First-principles data

Compound & Symmetry & Case & Functional & Remark & Result \\
\hline
LaCu4P3 & P4/nmm & r2SCAN structure & r2SCAN + spin-orbit coupling & - & ρ₀λ product along a (constant mean free path approximation) 31.3 ×10⁻¹⁶ Ω m²; (ρ₀λ)_c, constant mean free path 39.3 ×10⁻¹⁶ Ω m²; resistivity times electron mean free path (same λ for all states, from the directional mean of the conductivity) 33.6 ×10⁻¹⁶ Ω m² \\
AuCu3-type YSn$_3$ & - & r²SCAN geometry & LAK & - & product of bulk resistivity and electron mean free path, ρ₀λ, for constant mean free path 8.95 ×10⁻¹⁶ Ω m² \\
B2 RuAl & Pm$\bar{3}$m & - & TASK & not checked against measurements & product of bulk resistivity and electron mean free path, ρ₀λ, for constant mean free path 5.55 ×10⁻¹⁶ Ω m² \\
MAX-phase Zr$_2$InN & - & r²SCAN geometry & r2SCAN + spin-orbit coupling & - & ρ₀λ product along a (constant mean free path approximation) 19.3 ×10⁻¹⁶ Ω m²; (ρ₀λ)_c, constant mean free path 16.8 ×10⁻¹⁶ Ω m²; resistivity times electron mean free path (same λ for all states, from the directional mean of the conductivity) 18.4 ×10⁻¹⁶ Ω m² \\
La$_4$Rh$_3$ & I$\bar{4}$3d & r²SCAN geometry & LAK & - & product of bulk resistivity and electron mean free path, ρ₀λ, for constant mean free path 26.5 ×10⁻¹⁶ Ω m² \\
PtSbS & P2$_1$3 & r²SCAN geometry & GGA-PBEsol & - & product of bulk resistivity and electron mean free path, ρ₀λ, for constant mean free path 24.6 ×10⁻¹⁶ Ω m² \\
NbRh & P2/m & - & HSE & not checked against measurements; the lattice has imaginary phonons at 295 K in one or more functionals; this method has a lower state, which isn't used & product of resistivity and mean free path along the a axis, (ρλ)_xx, constant-λ model 7.13 ×10⁻¹⁶ Ω m²; ρ·λ figure of merit along b (yy, constant mean free path) 6.64 ×10⁻¹⁶ Ω m²; product of resistivity and mean free path (ρλ)_zz at constant λ 12.3 ×10⁻¹⁶ Ω m²; off-diagonal xz component of the product of resistivity and mean free path, constant-λ model -0.474 ×10⁻¹⁶ Ω m²; orientation-averaged ρ₀λ figure of merit in the constant-mean-free-path approximation 8.04 ×10⁻¹⁶ Ω m² \\
Zr3As2 & Pnma & r2SCAN structure, axes b < c < a & r2SCAN + spin-orbit coupling & - & ρ₀λ product along a (constant mean free path approximation) 33.3 ×10⁻¹⁶ Ω m²; ρ₀λ product along b (constant mean free path approximation) 40.0 ×10⁻¹⁶ Ω m²; (ρ₀λ)_c, constant mean free path 27.3 ×10⁻¹⁶ Ω m²; resistivity times electron mean free path (same λ for all states, from the directional mean of the conductivity) 32.7 ×10⁻¹⁶ Ω m² \\
La$_4$C$_2$Br$_5$ & Immm & structure optimized with r2SCAN, axes chosen so that c > b > a & HSE & without dispersion, so weakly bound layers or chains may lie too far apart & ρ₀λ product along a (constant mean free path approximation) 26.9 ×10⁻¹⁶ Ω m²; ρ₀λ product along b (constant mean free path approximation) 301 ×10⁻¹⁶ Ω m²; (ρ₀λ)_c, constant mean free path 3200 ×10⁻¹⁶ Ω m²; resistivity times electron mean free path (same λ for all states, from the directional mean of the conductivity) 73.4 ×10⁻¹⁶ Ω m² \\
L21 ScNi$_2$Sn & - & r²SCAN geometry & LAK & - & product of bulk resistivity and electron mean free path, ρ₀λ, for constant mean free path 13.5 ×10⁻¹⁶ Ω m² \\
Li$_7$Sn$_2$ & Cmmm & crystal structure from r2SCAN, cell edges c, a, b in order of increasing length & HSE & - & ρ₀λ product along a (constant mean free path approximation) 58.7 ×10⁻¹⁶ Ω m²; ρ₀λ product along b (constant mean free path approximation) 165 ×10⁻¹⁶ Ω m²; (ρ₀λ)_c, constant mean free path 29.8 ×10⁻¹⁶ Ω m²; resistivity times electron mean free path (same λ for all states, from the directional mean of the conductivity) 52.9 ×10⁻¹⁶ Ω m² \\
pyrite-type RhTe$_2$ & - & r²SCAN geometry & LAK & - & product of bulk resistivity and electron mean free path, ρ₀λ, for constant mean free path 15.1 ×10⁻¹⁶ Ω m² \\
LaZnSn & P6$_3$/mmc & r²SCAN geometry & HSE & - & ρ₀λ product along a (constant mean free path approximation) 65.4 ×10⁻¹⁶ Ω m²; (ρ₀λ)_c, constant mean free path 109 ×10⁻¹⁶ Ω m²; resistivity times electron mean free path (same λ for all states, from the directional mean of the conductivity) 75.4 ×10⁻¹⁶ Ω m² \\
Ba2Mg17 & R-3m & r2SCAN structure & LAK & - & ρ₀λ product along a (constant mean free path approximation) 23.7 ×10⁻¹⁶ Ω m²; (ρ₀λ)_c, constant mean free path 19.1 ×10⁻¹⁶ Ω m²; resistivity times electron mean free path (same λ for all states, from the directional mean of the conductivity) 21.9 ×10⁻¹⁶ Ω m² \\
ScAgSn & P$\bar{6}$2m & r²SCAN geometry & LAK & - & ρ₀λ product along a (constant mean free path approximation) 90.7 ×10⁻¹⁶ Ω m²; (ρ₀λ)_c, constant mean free path 42.9 ×10⁻¹⁶ Ω m²; resistivity times electron mean free path (same λ for all states, from the directional mean of the conductivity) 66.1 ×10⁻¹⁶ Ω m² \\
Nb5Se4 & I4/m & r2SCAN structure & HSE & - & ρ₀λ product along a (constant mean free path approximation) 31.4 ×10⁻¹⁶ Ω m²; (ρ₀λ)_c, constant mean free path 15.1 ×10⁻¹⁶ Ω m²; resistivity times electron mean free path (same λ for all states, from the directional mean of the conductivity) 23.1 ×10⁻¹⁶ Ω m² \\
BaPtSb & P$\bar{6}$m2 & r²SCAN geometry & GGA-PBEsol & without dispersion, so weakly bound layers or chains may lie too far apart & ρ₀λ product along a (constant mean free path approximation) 13.3 ×10⁻¹⁶ Ω m²; (ρ₀λ)_c, constant mean free path 61.0 ×10⁻¹⁶ Ω m²; resistivity times electron mean free path (same λ for all states, from the directional mean of the conductivity) 17.9 ×10⁻¹⁶ Ω m² \\
YCu$_4$Al$_8$ & I4/mmm & r²SCAN geometry & r²SCAN & - & ρ₀λ product along a (constant mean free path approximation) 17.9 ×10⁻¹⁶ Ω m²; (ρ₀λ)_c, constant mean free path 16.5 ×10⁻¹⁶ Ω m²; resistivity times electron mean free path (same λ for all states, from the directional mean of the conductivity) 17.4 ×10⁻¹⁶ Ω m² \\
kotulskite (PdTe) & P63/mmc & r2SCAN structure & r2SCAN + spin-orbit coupling & - & ρ₀λ product along a (constant mean free path approximation) 14.6 ×10⁻¹⁶ Ω m²; (ρ₀λ)_c, constant mean free path 8.40 ×10⁻¹⁶ Ω m²; resistivity times electron mean free path (same λ for all states, from the directional mean of the conductivity) 11.7 ×10⁻¹⁶ Ω m² \\
I & Immm & structure optimized with r2SCAN, axes chosen so that c > b > a & HSE & without dispersion, so weakly bound layers or chains may lie too far apart; the lattice has imaginary phonons at 295 K in one or more functionals & ρ₀λ product along a (constant mean free path approximation) 7.71 ×10⁻¹⁶ Ω m²; ρ₀λ product along b (constant mean free path approximation) 21.2 ×10⁻¹⁶ Ω m²; (ρ₀λ)_c, constant mean free path 3330 ×10⁻¹⁶ Ω m²; resistivity times electron mean free path (same λ for all states, from the directional mean of the conductivity) 16.9 ×10⁻¹⁶ Ω m² \\
Na2Ca2Ta3O10 & I4/mmm & r2SCAN structure & r²SCAN & - & ρ₀λ product along a (constant mean free path approximation) 33.3 ×10⁻¹⁶ Ω m²; (ρ₀λ)_c, constant mean free path 45000 ×10⁻¹⁶ Ω m²; resistivity times electron mean free path (same λ for all states, from the directional mean of the conductivity) 50.0 ×10⁻¹⁶ Ω m² \\
rock-salt HfN & - & r²SCAN geometry & r²SCAN & - & product of bulk resistivity and electron mean free path, ρ₀λ, for constant mean free path 6.58 ×10⁻¹⁶ Ω m² \\
KCu$_4$Sb$_2$ & R$\bar{3}$m & r²SCAN geometry & r2SCAN + spin-orbit coupling & - & ρ₀λ product along a (constant mean free path approximation) 15.4 ×10⁻¹⁶ Ω m²; (ρ₀λ)_c, constant mean free path 2800 ×10⁻¹⁶ Ω m²; resistivity times electron mean free path (same λ for all states, from the directional mean of the conductivity) 23.0 ×10⁻¹⁶ Ω m² \\
pyrite-type SiP$_2$ & - & r²SCAN geometry & r²SCAN & - & product of bulk resistivity and electron mean free path, ρ₀λ, for constant mean free path 40.3 ×10⁻¹⁶ Ω m² \\
half-Heusler MgPtSb & F-43m & r2SCAN structure & HSE & - & product of bulk resistivity and electron mean free path, ρ₀λ, for constant mean free path 11.5 ×10⁻¹⁶ Ω m² \\
Ni13In9 & C2/m & r2SCAN structure, axes b < c < a & r2SCAN + spin-orbit coupling & - & resistivity times electron mean free path (same λ for all states, from the directional mean of the conductivity) 17.4 ×10⁻¹⁶ Ω m² \\
AlB2-type TiB$_2$ & P6/mmm & r²SCAN geometry & r²SCAN & - & ρ₀λ product along a (constant mean free path approximation) 20.8 ×10⁻¹⁶ Ω m²; (ρ₀λ)_c, constant mean free path 26.9 ×10⁻¹⁶ Ω m²; resistivity times electron mean free path (same λ for all states, from the directional mean of the conductivity) 22.5 ×10⁻¹⁶ Ω m² \\
Cu & - & r²SCAN geometry & LAK & - & product of bulk resistivity and electron mean free path, ρ₀λ, for constant mean free path 6.58 ×10⁻¹⁶ Ω m² \\
alpha-LiBi & - & r²SCAN geometry & r²SCAN & - & ρ₀λ product along a (constant mean free path approximation) 8.41 ×10⁻¹⁶ Ω m²; (ρ₀λ)_c, constant mean free path 16.9 ×10⁻¹⁶ Ω m²; resistivity times electron mean free path (same λ for all states, from the directional mean of the conductivity) 10.1 ×10⁻¹⁶ Ω m² \\
D019 MgCd$_3$ & - & r²SCAN geometry & HSE & - & ρ₀λ product along a (constant mean free path approximation) 13.8 ×10⁻¹⁶ Ω m²; (ρ₀λ)_c, constant mean free path 13.3 ×10⁻¹⁶ Ω m²; resistivity times electron mean free path (same λ for all states, from the directional mean of the conductivity) 13.6 ×10⁻¹⁶ Ω m² \\
IrGa2 & Cmcm & r2SCAN structure, axes a < c < b & GGA-PBEsol & - & ρ₀λ product along a (constant mean free path approximation) 9.51 ×10⁻¹⁶ Ω m²; ρ₀λ product along b (constant mean free path approximation) 59.4 ×10⁻¹⁶ Ω m²; (ρ₀λ)_c, constant mean free path 52.5 ×10⁻¹⁶ Ω m²; resistivity times electron mean free path (same λ for all states, from the directional mean of the conductivity) 21.3 ×10⁻¹⁶ Ω m² \\
FeSi-type ZrSb & - & r²SCAN geometry & LAK & - & product of bulk resistivity and electron mean free path, ρ₀λ, for constant mean free path 19.0 ×10⁻¹⁶ Ω m² \\